Simulation summary

Formula, Symmetry, System, expt., Theory, Remark, Result
Pr(ClO3)3·2H2O, P2_12_12_1, -, -, r²SCAN+rVV10, -, ΔHf -0.89 eV per atom
Ba2 Bi3 Ca1 Pd4, P-4m2, -, -, r²SCAN+rVV10, -, number of 6p electrons per bismuth atom in filled states 3.9; occupied Bi 6p band center relative to the Fermi level -2.78 eV
Mg1 Ti5 Zn6, Immm, -, -, r2SCAN meta-GGA, -, C11 155 GPa; C12 92.2 GPa; C13 69.2 GPa; C22 129 GPa; C23 87.0 GPa; C33 153 GPa
RaNb2O6, P21/c, -, -, r2SCAN meta-GGA, -, average Bader volume per Ra atom 26.3 Å^3; average Bader volume per Nb atom 9.3 Å^3; average Bader volume per O atom 14.1 Å^3
Br1 Cl5 Cs2 Pd1, I4mm, -, -, r²SCAN+rVV10, -, number of 3p electrons per chlorine atom in filled states 5.4; Cl 3p-band center vs. VBM (occupied states) -1.52 eV
Cu2PdF8, P21/c, -, -, r2SCAN meta-GGA, -, formation energy relative to the convex hull 27 meV per atom; cohesive energy 3.37 eV per atom; density 4.66 g/cm^3
Sr2Pd4Sn3As, P-4m2, -, -, r2SCAN meta-GGA, -, CIELAB lightness L* 82; colour parameter a* 1; CIELAB b* 22; C* value in CIELAB color space 22
C21H19P, P1, -, -, r²SCAN+rVV10, -, B/G 2.08; longitudinal sound velocity 3.83 km s⁻¹; transverse sound velocity 2.07 km s⁻¹; average sound velocity 2.31 km s⁻¹; T_Debye 327 K; lower limit of lattice thermal conductivity 1.0 W/m·K
La8 Rh2 Ru3, C2/m, -, -, r2SCAN meta-GGA, -, number of 4d electrons per rhodium atom in filled states 8.4; occupied Rh 4d band center relative to the Fermi level -2.57 eV
Cd2 F9 K3 Li1, P-3m1, -, -, r2SCAN meta-GGA, -, Drude plasma frequency 0.94 eV; r.m.s. Fermi speed 1.74 ×10⁵ m/s; ρ·λ 101 ×10⁻¹⁶ Ω m²; lowest Drude plasma frequency 0.61 eV; maximum plasma frequency 1.07 eV; resistivity × MFP along the best axis 79.1 ×10⁻¹⁶ Ω m²
La1 Mg2 Sn2, I4/mmm, 119Sn Mössbauer spectrum, -, r2SCAN meta-GGA, -, chemical isomer shift of tin relative to SnO2 or CaSnO3 1.94 mm/s; quadrupolar splitting for Sn -1.32 mm/s; electric field gradient (EFG) Vzz at tin nuclei 15.9 ×10²¹ V/m²; asymmetry parameter η of the Sn EFG tensor 0.00
La3 Rh8 Sn1, R3m, -, -, r2SCAN meta-GGA, -, CIELAB lightness L* 81; colour parameter a* 4; CIELAB b* 5; C* value in CIELAB color space 6
ditellurium iodide, Pnma, -, "Te2I (phase not stated): band gap 0.69 eV (single crystal, thermal gap from conductivity, electrical conductivity vs temperature)", HSE06 hybrid DFT, -, theoretical energy gap 0.83 eV
Hg1 Mg3 S4, P-43m, -, -, r2SCAN meta-GGA, -, mean Bader charge on magnesium atoms 1.68 e; mean Bader charge on mercury atoms 0.58 e; mean Bader charge on sulfur atoms -1.40 e
Ba2 Ca1 La1, P4mm, -, -, r2SCAN meta-GGA, -, absorption cross section per unit volume of a small sphere in water from 400 to 700 nm 42 μm²/μm³; absorption cross section per unit volume of a small sphere in water from 700 to 1350 nm 7.7 μm²/μm³
Co1 Cu1 Ni1, P3m1, -, -, r2SCAN meta-GGA, -, net spin moment 0.00 Bohr magnetons per atom
K2UPu2Se6, C2/m, -, -, r²SCAN+rVV10, -, distance between the nearest uranium and selenium atoms 2.83 Å; distance between the nearest plutonium and selenium atoms 2.91 Å; distance between the nearest potassium and selenium atoms 3.31 Å
Se4 Yb2 Zn1, Fd-3m, -, -, r²SCAN+rVV10, -, theoretical energy gap 0.00 eV
Au1 Cr1 Ga2 Rh4, P4/mmm, -, -, r2SCAN meta-GGA, -, slope of ln(magnetic moment) vs. ln(volume) 1.27; bulk modulus −V(∂P/∂V) 206 GPa
In1 La6 Pt2, C2/m, -, -, r2SCAN meta-GGA, -, ΔHf -0.70 eV per atom
In1 Ir5 Mg2 Si2, P4/mbm, -, -, r2SCAN meta-GGA, -, interband contribution to ε2 at 3 eV 11; interband contribution to ε2 at 5 eV 6.6
Br2 Cl2 U1, C2/m, -, -, r²SCAN+rVV10, -, number of 6d electrons per uranium atom in filled states 2.2; number of 5f electrons per uranium atom in filled states 2.8; U 5f-band center vs. VBM (occupied states) -0.76 eV; number of 4p electrons per bromine atom in filled states 5.2; Br 4p-band center vs. VBM (occupied states) -2.31 eV; number of 3p electrons per chlorine atom in filled states 5.2
La2Pd8P, Amm2, -, -, r2SCAN meta-GGA, -, 5d-projected local density of states at the Fermi level per eV per lanthanum atom 0.28; 4f-projected local density of states at the Fermi level per eV per lanthanum atom 0.045; 4d-projected local density of states at the Fermi level per eV per palladium atom 0.28; 3p-projected local density of states at the Fermi level per eV per phosphorus atom 0.49
MnCrO4, C2/m, -, -, r²SCAN+U, -, number of 3d electrons per manganese atom in filled states 5.1; Mn 3d-band center vs. VBM (occupied states) -2.56 eV; number of 3d electrons per chromium atom in filled states 3.9; Cr 3d-band center vs. VBM (occupied states) -4.99 eV; number of 2p electrons per oxygen atom in filled states 4.8; O 2p-band center vs. VBM (occupied states) -3.73 eV
Cs2ReBr5Cl, I4mm, -, -, r²SCAN+rVV10 shifted to the HSE06 gap, -, ordinary refractive index at 589 nm 2.04; refractive index at 589 nm for light polarized along c 1.99
P2 Se6 Sm1 Tl1, P2_1, -, -, r²SCAN+rVV10, -, ΔHf -0.78 eV per atom
SrPdPtO6, P312, -, -, r2SCAN meta-GGA, -, E(VB) − E(VB−1) in the spin channel of the valence-band maximum 0.09 eV
Sn5PSe4, I4/mmm, -, -, r²SCAN+rVV10, -, "unscreened plasma energy of the conduction electrons 3.51 eV; minimum principal-axis bare plasma energy ħω_p,min 2.36 eV; lowest volume plasmon energy Ep 15.79 eV; total solar absorptance of an opaque surface 41 %; T_vis of a 10 nm film 9 %; energy width ΔE of the hyperbolic window 0.00 eV"
Na3 Te8 Th1 Y3, R-3m, -, -, r²SCAN+rVV10, -, electric field gradient (EFG) Vzz at thorium nuclei 2.51 ×10²¹ V/m²; asymmetry parameter η of the Th EFG tensor 0.00; magnitude of e²qQ/h at the Th site 189 MHz; maximum thorium nuclear quadrupole resonance (NQR) frequency 56.6 MHz
Nd2 S5 U1, Pnma, -, -, HSE06 hybrid DFT, 4f levels left out, theoretical energy gap 1.54 eV
barium hexafluorosilicate, Fm-3m, -, -, HSE06 hybrid DFT, -, theoretical energy gap 9.05 eV
Ir1 Zn6, Cmmm, -, -, r2SCAN meta-GGA, -, average Bader volume per Ir atom 20.8 Å^3; average Bader volume per Zn atom 13.8 Å^3